optB88-vdW//rev-vdW-DF2 run on Al(MeC(NMe)2)(CH₃)₂ adsorbed on Al-terminated NiAl(100), Me-amd: N,N'-dimethylacetamidinate (remark: the same calculation in rev-vdW-DF2 missed its lab check; some starts fell apart, so it may be short-lived) finished: energy of adsorption (negative = exothermic) = -3.16 eV, energy of formation from Al(s), CH₄(g), NH₃(g) and H₂(g) = 1.13 eV
harmonic transition-state theory on RPBE//rev-vdW-DF2 run on SiH₃Cl* → SiH₂Cl* + H* on F-precovered, Si-terminated tetragonal MoSi₂(112) (16.9 F/nm²), 1.24 nm² surface supercell (remark: the surface itself rearranges; the layer has a lower arrangement that the search missed; the layer rearranges into a higher form than its reference, and a lower one may exist; may include a further rebuilding of the surface; the reactant is unbound in this method, so this means little) finished: log10 of the forward rate coefficient in s⁻¹ at 200 °C = -15.3, log10 of the forward rate coefficient in s⁻¹ at 300 °C = -10.7, log10 of the forward rate coefficient in s⁻¹ at 400 °C = -7.4
PBEsol run on Si diffusion along the coincidence interface of Cu(111) with bcc Ta(110), 14:10 coincidence cell, rotation angle 10.2°, Ta strained by 3.1% and -2.7% (remark: the same calculation in r2SCAN missed its lab check; an idealized interface) finished: energy penalty for substitutional occupancy by Si relative to its most stable state there = 0.00 eV, substitutional silicon–copper vacancy pair energy relative to the most stable silicon state there = 0.44 eV, interstitial or interstitialcy Si defect energy, with the most stable Si state there as zero = 1.54 eV
transition-state theory on HSE06-D3(BJ)//r2SCAN+rVV10 with a ωB97M-V cluster correction run on otherwise H-covered Ge(001)-2×1, reaction SiH2Cl2(g) → SiH2Cl* + Cl* (dissociative adsorption; SiH2Cl goes to the Ge atom and Cl to the Ga atom) at the two atoms of one dimer (bare Ge and bare Ga), 2.56 nm² cell (remark: r2SCAN+rVV10 missed its lab check on barriers) finished: log₁₀ of the rate of crossing the barrier from the gas, per free site, in s⁻¹, at p = 1 Torr and T = 300 °C = -0.3, log₁₀ of the rate of crossing the barrier from the gas, per free site, in s⁻¹, at p = 1 Torr and T = 400 °C = -0.1, log₁₀ of the rate of crossing the barrier from the gas, per free site, in s⁻¹, at p = 1 Torr and T = 500 °C = 0.2, log k (base 10, s⁻¹) referenced to the adsorbed state, T = 300 °C = 5.5, log k (base 10, s⁻¹) referenced to the adsorbed state, T = 400 °C = 6.5, log k (base 10, s⁻¹) referenced to the adsorbed state, T = 500 °C = 7.3
r2SCAN+rVV10 run on α-cristobalite SiO₂(101) slab bearing 4.9 single silanols (≡Si-OH) per square nanometer of surface, band of the Si-O stretch of OH bonded to Si (mixed with the bend of OH bonded to Si; motion of the slab's own bonds; the higher in wavenumber of 2 such; 5 modes per cell) at the reacting site before the step B-O-H* + HfCl4 → B-O-HfCl3* + HCl (earlier: BCl3 binds at O-H and loses Cl as HCl, then H2O replaces the grafted group's Cl with OH, releasing HCl (twice)), 1.6 nm² supercell (remark: such values missed their lab check in r2SCAN+rVV10) finished: lowest harmonic normal-mode frequency within the band = 928 cm^-1, harmonic wavenumber of the highest mode in the band = 1008 cm^-1, vibrational wavenumber (harmonic, probing field normal to the surface) = 949 cm^-1, ν̃_harm for in-plane polarised light = 955 cm^-1
r2SCAN+rVV10 run on isolated S atom on free-standing 1L h-BN with a hexagonal six-atom pore whose 6 rim atoms are each bonded to one H (remark: r2SCAN+rVV10 missed the one such barrier measured; bonds of the sheet break open) finished: energy of the penetration transition state with respect to the isolated atom = 0.98 eV, ΔETS (permeation, pristine-sheet adatom reference) = 1.72 eV
r2SCAN run on a-Ga-Zn-O (cation ratio Ga:Zn = 2:1), Ga atom (bonded to 4 O; 3.12 Å from the defect) at an O vacancy (charge +2; the missing O was bonded to 3 Ga; nearest metals Ga at 2.0 Å, Ga at 2.5 Å, Ga at 3.1 Å, Ga at 3.5 Å and Ga at 3.5 Å) (remark: such values missed their lab check; a learned potential made the glass) finished: ⁷¹Ga quadrupole coupling C_Q (eQV_zz/h) = 23.6 MHz, EFG asymmetry parameter η = 0.03
BEEF-vdW on rev-vdW-DF2 geometries run on bare Ti(0001), ordered monolayer of the phosphonic acid C8H19O3P (R-PO(OH)2 → RPO3H* + ½ H2, R = octyl), 3.37 molecules per nm², 1 per cell (remark: not checked against measurements; r2SCAN+rVV10's magnetism here may be an artefact) finished: work function Φ of the uncoated substrate = 4.53 eV
r2SCAN run on a-In-Ga-O (cation ratio In:Ga = 1:2), Ga atom (bonded to 4 O; 3.90 Å from the defect) at interstitial H (charge +1; as a hydroxyl; nearest metals Ga at 2.4 Å, In at 2.6 Å, Ga at 3.1 Å, Ga at 3.2 Å and In at 3.2 Å) (remark: not checked against measurements; a learned potential made the glass; includes a lasting rearrangement of the glass; without the cell's charged background, about 0.2 eV higher per unit of positive charge; with the core hole its sign may differ) finished: initial-state Ga 1s binding energy relative to the average for gallium in the defect-free film = -0.04 eV, initial-state contribution to the Ga 1s binding energy shift, referenced to the same atom with no defect present = -0.16 eV
r2SCAN ΔSCF on r2SCAN+rVV10 geometries run on bare zinc-blende ZnS(110), C atom (bonded to 3 H and N; one of 2 alike) of intact adsorbed SiMe3(NMe2), θ = 0.82 nm⁻² (remark: not checked against measurements) finished: shift in carbon 1s binding energy from its value for C bonded to 3 H and one N in N,N-dimethyltrimethylsilylamine vapour = -0.22 eV, initial-state C 1s CLS (ref.: C bonded to 3 H and N in gas-phase DMATMS) = 1.24 eV, final-state term of ΔEB(C 1s) relative to C bonded to 3 H and N in gaseous (CH3)3SiN(CH3)2 = -1.46 eV
LDA run on rock salt Al0.67Sc0.33N with C on 4.17% of the anion sites and O on 4.17% of the anion sites, unstressed, disorder represented by a single Al₃₂Sc₁₆C₂N₄₄O₂ quasirandom cell (remark: the same calculation in HSE06 missed its lab check) finished: calculated band-gap energy (counting any defect levels) = 1.08 eV
rev-vdW-DF2 run on CH₃CHCHC adsorbed on the Ir (100) facet finished: Bader charge on the adsorbate (net) = -0.29 e, work function change upon adsorption at one adsorbate per 1.19 nm² = -0.66 eV, highest adsorbate normal-mode frequency (harmonic approximation) = 3025 cm^-1